First-principles data

- gaseous Hf(NHtBu)(OMe)3, name: (tert-butylamido)trimethoxohafnium: ωB97X-D3(BJ) Hirshfeld partial charge on hafnium 0.81 e, Hirshfeld charge of the NHtBu ligand -0.15 e, minimum Hirshfeld charge of any OMe ligand -0.23 e, highest net Hirshfeld charge of any OCH3 ligand -0.21 e